* monoclinic Fe5Co4Ge (iron cobalt germanide) (space group C2/m, no. 12): r2SCAN crystallographic density Dx 8.47 g cm⁻³, energy above the lowest-energy combination of other phases 13 meV/atom, cohesive energy (E_coh) 4.78 eV atom⁻¹, electronic DOS g(EF) 0.30 per eV per atom
* rhombohedral Nb3W(PO4)6 (space group R3, no. 146): HSE06 theoretical VBM–CBM gap 0.22 eV
* CuZn2GaTe4 (space group I-42m), Hg on Ga's site: r²SCAN, against HSE06's band edges acceptor level above the VBM 0.12 eV, deepest defect energy level (above the VBM or below the CBM, whichever is closer) 0.12 eV
* rock-salt CdS (space group Fm-3m, no. 225), Ag interstitial (Ag_i): r2SCAN (remark: may include the filling of a band) interstitial silver binding energy -1.47 eV